Calculated properties

At the DFT (r2SCAN) level, Mn₂ZnGa in P4/mmm, tetragonal shows a shear modulus G of 57 GPa and a Young's modulus (Y) of 141 GPa.
At the hybrid DFT (HSE06) level, CaMnSiO₄ in Pnma, orthorhombic shows a theoretical bandgap energy of 4.2 eV.
At the DFT (r2SCAN) level, the (1 1 2) surface of Sm₂CoGa₈ in P4/mmm, tetragonal (spin-unpolarized) shows a workfunction of 3.9 eV.
According to r2SCAN+U, GeVO(PO4) in P-1 has an average volume per atom of 12 Å³/atom.